Simulation summary

formula & symmetry & case & functional & remark & result \\
\hline
amorphous HfO2 on amorphous Al2O3 & - & Al atom (bonded to 4 O at 1.71 to 1.72 Å; 2.2 Å from the defect's centre; 1.5 Å into the amorphous Al2O3 from the interface) at an O vacancy (charge +2; 1.9 Å into the amorphous Al2O3 from the interface) in a stack & PBEsol ΔSCF on HSE06 geometries & atoms' shifts narrowly missed their lab check; one small model of the interface; includes a wider rearrangement of the stack; the frozen core made Al's shifts 12% off in test molecules & core-level shift (CLS) of Al 2p from its mean binding energy inside the pristine (defect-free) amorphous Al$_2$O$_3$ -0.09 eV; Al 2p ΔBE (initial-state part, ref. mean BE inside a-Al$_2$O$_3$ without the defect) 0.03 eV; final-state shift ΔE$_{FS}$(Al 2p) vs. the mean line inside a-Al$_2$O$_3$ without the defect -0.12 eV \\
HF$_2$⁻ attack on cluster-modeled low-k organosilicate (SiF$_3$-CH$_3$) in water with Si-C bond rupture & - & 2 further explicit waters, etchant at 1 mol/L, associative path & DLPNO-CCSD(T)/CBS//B3LYP-D4 plus ωB97M-V/SMD solvation & this method missed its lab check & ΔG$_{RC}$ relative to isolated reactants (T = 25 °C) 28.7 kJ/mol; Gibbs free energy of the first transition state (Si-F bond formation and H transfer) relative to the separated reactants at 25 °C 34.0 kJ/mol; ΔG of the first intermediate (adduct) vs. separated reactants at 25 °C 7.5 kJ/mol; Gibbs free energy change from the separated reactants to the second intermediate, an adduct, at 25 °C 50.6 kJ/mol; Gibbs energy of the third transition state relative to the separated reactants (Si-C breaks and H transfer, 25 °C) 127.5 kJ/mol; Gibbs energy ΔG of the post-reactive complex relative to the reactants at infinite separation (25 °C) -122.1 kJ/mol \\
monoclinic HfO2 & P21/c & Fe on Hf's site, in its lowest form at each charge & HSE06 & the spin is unsure; the supercell may bias an open shell's anisotropy; not checked against measurements & defect level E(0/-1) − E$_v$, hydrostatic strain with ΔV/V₀ = -1.5% 0.748 eV; defect level E(0/-1) − E$_v$, hydrostatic strain with ΔV/V₀ = +1.5% 0.700 eV; CTL (0/-1) referenced to the valence band edge, -2% in-plane biaxial strain on (001) 0.926 eV; CTL (0/-1) referenced to the valence band edge, +2% in-plane biaxial strain on (001) 0.612 eV; Fermi level above E$_V$ at which the stable charge state changes between 0 and -1, at -1% strain under uniaxial stress along [100] 0.760 eV; Fermi level above E$_V$ at which the stable charge state changes between 0 and -1, at +1% strain under uniaxial stress along [100] 0.673 eV \\
β-Si3N4(0001) with 6.0 NH2 and 6.0 NH per nm² & - & band of the Si-N stretch of NH2 bonded to Si (mixed with the motion of the slab's own bonds; 2 modes per cell) at the reacting site before the step N-MoF5* + NH3 → N-MoF4(NH2)* + HF (earlier: MoF6 binds at N-H and loses F as HF; one surface proton had also moved), 1.5 nm² cell & PBEsol & not checked against measurements; rough, from few k-points & sum of the two in-plane components of the infrared intensity per cell 90 km/mol \\